Calculated properties

alpha-quartz silica (No. 154), Ga(Si), ground-state configuration in each charge state / HSE06 (remark: the supercell may bias an open shell's anisotropy; not checked against measurements) / lowest principal value of the elastic dipole tensor for q = +1, EF = E_VBM (positive = expansive): -1.9 eV / elastic dipole tensor, middle principal component, q = +1, EF at VBM, positive if the defect expands the lattice: 2.1 eV / largest principal value of the elastic dipole tensor in charge state +1 with the Fermi level at the VBM (positive for lattice expansion): 4.1 eV